Calculated properties

Ca₆Mg₂N [Fm3̄m, cubic], neutral interstitial Ca (Caᵢ), 36-atom simulation cell, with respect to the elemental phases by rMS-RPBEl (remark: doubtful: it includes the strain energy of another functional's geometry) => ΔEf 3.04 eV
HfZr₂TaN₄ [P6̄m2, hexagonal], neutral Hf antisite on the Ta site (HfTa), 32-atom simulation cell, with respect to the elemental phases by DFT-PBEsol => ΔEf -1.29 eV
NbVMo₂ [Fm3̄m, cubic], neutral Nb monovacancy (v_Nb), 32-atom simulation cell, with respect to the elemental phases by DFT-PBEsol => ΔEf 3.77 eV
Sr₃Mn₂O₇ [I4/mmm, tetragonal], neutral Sr monovacancy (VSr) (9-fold site), 48-atom simulation cell, with respect to the elemental phases by DFT-PBEsol (remark: not the ground state) => ΔEf 7.29 eV